Calculations on the reaction Hf(NMe2)4 → Hf(NMe2)3* + NMe2* (Hf(NMe2)4 = tetrakis(dimethylamido)hafnium) at a full inhibitor layer of methanethiol (bound by MeSH → CH3S* + ½ H2; 8.1 per nm²), less one molecule per cell, on bare W(110) (1.48 nm² cell) with r²SCAN+rVV10 (remark: an unconfirmed saddle; the inhibitors move aside, over an unknown barrier; the reference layer relaxed to a lower form) yield a Bader partial charge on the reacting W atom in the transition-state structure of 0.37 e, a Bader partial charge on the reacting Hf atom in the transition-state structure of 2.38 e and a Bader partial charge on the reacting N atom in the transition-state structure of -1.15 e.